Calculated properties

When HgBe2Te3 [#31] is calculated with r²SCAN+rVV10, the shear modulus is 28 GPa and the Young's modulus is 71 GPa.
When Mg6Ti9N16 [#10] is calculated with DFT-r2SCAN, the shear modulus is 138 GPa and the Young's modulus is 337 GPa.